Compound & Space group & System & Functional & Mean shift of ²⁷Al [ppm] & Largest span of ²⁷Al's shielding [ppm] \\
\hline
triclinic Al$_3$N$_5$Sr$_3$ & P$\bar{1}$, #2 & element: Al & GIPAW in r²SCAN-L, on the structure from r²SCAN & 107 & 36 \\